First-principles data

Task: estimate the r2SCAN+rVV10//rev-vdW-DF2 result for CHNH2* dissociation into NH2* + CH* on the silicon-terminated (210) surface of TiSi (b < c < a setting) (remark: not checked against measurements).
Answer: reaction energy with each species adsorbed separately -0.19 eV

Task: estimate the rev-vdW-DF2//r2SCAN+rVV10 result for the reaction N-H* + HfCpCl3 → N-Hf(C5H5)Cl2* + HCl (HfCpCl3 = trichloro(cyclopentadienyl)hafnium) on AlN(0001) with 3/4 ML NH2 and 1/4 ML NH3 on the top-layer Al atoms (supercell area of 1.00 nm²) (remark: not checked against measurements; the adsorbed by-product has given its proton to another atom; the polar slab has an unscreened field).
Answer: reaction energy to the adsorbed products, relative to the separated reactants 0.19 eV and product desorption energy 0.12 eV

Q: What does rev-vdW-DF2 give for the loss of one N atom from adsorbed HCN to the W(110) surface, leaving CH* and N* (remark: not checked against measurements)?
A: The reaction energy with each species adsorbed separately is -0.80 eV.

Task: estimate the RPBE//rev-vdW-DF2 result for CH2CCH* → CHCCH* + H* on the Si-terminated TaSi2(10-12) surface (remark: not checked against measurements; the surface itself rearranges).
Answer: reaction energy with each species adsorbed separately -0.05 eV

Task: estimate the RPBE//r2SCAN+rVV10 result for the etch step (*Si)2SiF2 + F2(g) → (*Si)SiF3 + *SiF (F2 breaking the Si-Si back bond; once the site has reacted with 1 F2) on Si(100)-(2×1), with one F on each dimer atom (1.18 nm² cell) (remark: not checked against measurements).
Answer: reaction energy with the separated reactants as the zero of energy -6.30 eV and product energy relative to the isolated reactants, at the most favourable site found -6.73 eV

Task: estimate the RPBE//rev-vdW-DF2 result for the dissociation of adsorbed Al(CH3CH(CH3)O)Cl into adsorbed AlCl and CH3CH(CH3)O on Al-terminated Al3Ti(110) (remark: this method puts whole depositions too far uphill).
Answer: reaction energy with each species adsorbed separately 0.49 eV

Q: What does rev-vdW-DF2 give for the reaction Mo(N(CH3)2)2* → Mo(CH3NCH2)(N(CH3)2)* + H* on Si-terminated Mo3Si(110) (remark: this method puts whole depositions too far uphill)?
A: The reaction energy with each species adsorbed separately is 0.15 eV.

Task: estimate the rev-vdW-DF2 result for the dissociation of adsorbed CH3C to adsorbed CH3 and C on the Al termination of γ-TiAl(110) (remark: not checked against measurements).
Answer: reaction energy with each species adsorbed separately 0.38 eV

Task: estimate the PBE0-D3(BJ) on r2SCAN+rVV10 geometries result for the reaction Si-O + HCl → Si-Cl + H-O of one molecule with one Si-O bond in amorphous SiO2 with one OH group per six Si atoms (Si36O75H6 model) (attack at the Si of one SiO4 unit, 1.59 Å bond taken as typical, leaving O shared by 2 Si with a bridging angle of 172°) (remark: the same calculation in r2SCAN+rVV10 missed its lab check on reaction energies; the glass is a bond-switching model; the attacked bond doesn't fully break).
Answer: energy of reaction from the separated gas molecule and glass, negative when energetically favored 1.13 eV

Q: What does rev-vdW-DF2 give for the elementary step *NH → *H + *N on the Al/Sc-terminated (111) surface of Al3Sc (remark: not checked against measurements)?
A: The reaction energy with each species adsorbed separately is 0.40 eV.

Task: estimate the RPBE//rev-vdW-DF2 result for the reaction COH* → OH* + C* on Si-terminated tetragonal WSi2(112) (remark: not checked against measurements; the surface itself rearranges).
Answer: reaction energy with each species adsorbed separately -1.14 eV

Task: estimate the RPBE//rev-vdW-DF2 result for cleavage of hydrogen from surface-bound CH3N, with CH2N and H both staying adsorbed, on θ-CuAl2(001) terminated by aluminum (remark: not checked against measurements).
Answer: reaction energy with each species adsorbed separately 0.84 eV

Task: estimate the optB88-vdW//rev-vdW-DF2 result for the reaction CH2C(CH)O* + O* → CH2C(C)O* + OH* on Rh(111) (remark: not checked against measurements).
Answer: reaction energy with each species adsorbed separately 0.23 eV

Task: estimate the rev-vdW-DF2 result for cleavage of SiH3N(CH3)2* into N(CH3)2* and SiH3* on MnP-type RhSi(011) terminated by Si (axis convention b < a < c) (remark: not checked against measurements).
Answer: reaction energy with each species adsorbed separately -0.21 eV

Task: estimate the r2SCAN+rVV10 result for the reaction [CH3S]* + MoCl5 → Cl* + [CH3S]MoCl4 at a full inhibitor layer of methanethiol (bound by MeSH + OH* → CH3S* + H2O; 4.5 per nm²) on OH-terminated amorphous Al2O3 (7.2 OH nm⁻²) (supercell area of 1.11 nm²) (remark: not checked against measurements; one patch of a glass that a learned potential made; the slab has a lower form).
Answer: ΔE, separated reactants → separated products -0.90 eV

Task: estimate the RPBE//rev-vdW-DF2 result for Zn(C2H5) + H → Zn + C2H6 (all species adsorbed on Ru(0001)) (remark: this method puts whole depositions too far uphill).
Answer: reaction energy with each species adsorbed separately 0.08 eV

Task: estimate the r2SCAN+rVV10//rev-vdW-DF2 result for dissociation of adsorbed O2 into 2 adsorbed O atoms on Cu(111) (remark: not checked against measurements).
Answer: reaction energy with each species adsorbed separately -2.81 eV

Task: estimate the r2SCAN+rVV10//rev-vdW-DF2 result for SiClOC(CH3)(CHC(CH3)(O))(a) → SiOC(CH3)(CHC(CH3)(O))(a) + Cl(a) on NiSi2 (111) with Si termination (remark: not checked against measurements).
Answer: reaction energy with each species adsorbed separately 0.02 eV

Q: What does PBE0-D3(BJ) on r2SCAN+rVV10 geometries give for the reaction Si-N + H2S → Si-SH + H-N of one molecule with one Si-N bond in amorphous SiN:H containing 20 at.% hydrogen (modeled as Si44N62H26) (one typical bond, r = 1.75 Å, θ(Si–N–Si) = 112°/124° to it, nearest neighbors of attacked Si: 4 N, of leaving N: 3 Si) (remark: the same calculation in r2SCAN+rVV10 missed its lab check on reaction energies; the glass is a bond-switching model; other bonds change too; the attacked bond doesn't fully break)?
A: The energy of reaction from the separated gas molecule and glass, negative when energetically favored is 4.88 eV.

Task: estimate the RPBE//rev-vdW-DF2 result for SiH2I2(ads) → SiHI2(ads) + H(ads) on CoSi(100) with mixed Co/Si termination (remark: not checked against measurements; an adsorbate has partly split).
Answer: reaction energy with each species adsorbed separately -0.15 eV

Q: What does r2SCAN+rVV10 give for the reaction O-H* + HfCp2Cl2 → O-Hf(C5H5)2Cl* + HCl (HfCp2Cl2 = dichlorobis(cyclopentadienyl)hafnium) on OH-terminated amorphous SiO2 (4.1 OH nm⁻²) (supercell area of 1.45 nm²) (remark: not checked against measurements; one patch of a glass that a learned potential made; the slab has a lower form)?
A: The reaction energy to the adsorbed products, relative to the separated reactants is -0.53 eV, the ΔE, separated reactants → separated products is -0.23 eV and the product desorption energy is 0.30 eV.

Q: What does rev-vdW-DF2 give for the step in which adsorbed Ta(CH3)3Cl2 and adsorbed Al(CH3)2Cl react to give adsorbed Ta(CH3)3Cl and adsorbed Al(CH3)2Cl2 on Al-terminated Al3Ta(110) (remark: this method puts whole depositions too far uphill; an adsorbed state has a lower form, perhaps behind a barrier)?
A: The reaction energy with each species adsorbed separately is -1.60 eV.

Task: estimate the r2SCAN+rVV10//rev-vdW-DF2 result for the RuCl(a) → Ru(a) + Cl(a) dissociation step on the Al-terminated RuAl(100) facet (remark: this method puts whole depositions too far uphill).
Answer: reaction energy with each species adsorbed separately 0.13 eV

Q: What does r2SCAN+rVV10//rev-vdW-DF2 give for the loss of one H atom from adsorbed CH2CH(CH2)O to the Mo(321) surface, leaving CH2CH(CH)O* and H* (remark: not checked against measurements)?
A: The reaction energy with each species adsorbed separately is -0.22 eV.

Q: What does rev-vdW-DF2//r2SCAN+rVV10 give for the etch step *Hf + *OH + HCl(g) + H2O(g) → *Hf-Cl + H2O(g) + H2O(g) (HCl turning OH into H2O, with H2O as the proton's relay) on aminated m-HfO2(001) with 3.8 bridging NH2 and 3.8 bridging OH per nm² (cell area 1.06 nm²) (remark: not checked against measurements; other bonds change too; the surface is metastable, as it has a lower form)?
A: The E_rxn, isolated reactants to isolated products is 0.74 eV, the reaction energy before product desorption, relative to the separated reactants is -1.61 eV and the co-desorption energy of the two gaseous products is 2.35 eV.

Q: What does RPBE//rev-vdW-DF2 give for the reaction CH3CH(CH3)NCH2* → CH3CH(CH3)NCH* + H* on Ni(111) (remark: not checked against measurements)?
A: The reaction energy with each species adsorbed separately is -0.42 eV.

Q: What does rev-vdW-DF2 give for the splitting of surface-bound NO into adsorbed nitrogen and oxygen atoms on Si-terminated tetragonal MoSi2(112) (remark: not checked against measurements; the surface itself rearranges)?
A: The reaction energy with each species adsorbed separately is -2.68 eV.

Q: What does rev-vdW-DF2//r2SCAN+rVV10 give for the reaction [C6H6N]* + HfCl4 → Cl* + [C6H6N]HfCl3 at a full inhibitor layer of aniline (bound by aniline + OH* → C6H6N* + H2O; 2.7 per nm²), less one molecule per cell, on amorphous TiO2 with 4.1 OH per nm² (1.46 nm² cell) (remark: not checked against measurements; in the adsorbed product the ligand only bridges to the surface; one patch of a glass that a learned potential made)?
A: The reaction energy to the adsorbed products, relative to the separated reactants is -1.06 eV.

Q: What does r2SCAN+rVV10//rev-vdW-DF2 give for the reaction HCN* → CN* + H* on Mo/N-terminated β-Mo2N(001) (remark: not checked against measurements)?
A: The reaction energy with each species adsorbed separately is -0.22 eV.

Task: estimate the r2SCAN+rVV10//rev-vdW-DF2 result for SiBr3I* → SiBr2I* + Br* on the Si-terminated NbSi2(10-12) surface (remark: not checked against measurements).
Answer: reaction energy with each species adsorbed separately -1.56 eV

Q: What does RPBE//r2SCAN+rVV10 give for the ligand transfer O* + COF2 → O-COF* + F*, which hands F to a top In atom (originally bonded to 5 O) on clean In2O3(111) surface of the bixbyite phase (cell area 1.78 nm²) (remark: not checked against measurements; the ligand ends on another atom)?
A: The product energy relative to the isolated reactants, at the most favourable site found is -1.60 eV.

Q: What does PBE0-D3(BJ) on r2SCAN+rVV10 geometries give for the reaction Si-CH3 + HF → Si-F + CH4 of one molecule with one Si-CH3 bond in Si22C22O33H66 supercell representing low-k OSG (SiCOH) with one terminal methyl per Si (one bond chosen for product stability, 1.85 Å long, coordination 3 O + 1 C at the attacked Si and 3 H + 1 Si at the leaving C, angles to the bond at that C 110°, 110°, 113°) (remark: the same calculation in r2SCAN+rVV10 missed its lab check on reaction energies; the glass is a bond-switching model)?
A: The energy of reaction (referenced to the free gas and pristine glass, with the byproduct desorbed to the gas phase, negative when favorable) is -1.55 eV.